Calculated properties

Compound  Symmetry  Functional  Conduction-band effective mass [m₀]
tetragonal BaAu$_2$F$_8$  I422, no. 97  r2SCAN  5.80
TlNpTaO6  Imma  r2SCAN  3.70
Rb2SnBr2Cl2  I4/mmm  r2SCAN+rVV10  0.34
monoclinic rhenium(V) fluoride  C2/c, no. 15  r2SCAN+rVV10  18.00
triclinic MgMn$_5$O$_9$F  P1, no. 1  r2SCAN+U  2.30
InCr2F6  C2  r2SCAN+U  5.90
trigonal Ag$_6$Zn$_3$F$_{14}$  P3, no. 143  r2SCAN  14.00
orthorhombic MgNb$_2$S$_4$  Pnnm, no. 58  r2SCAN  0.67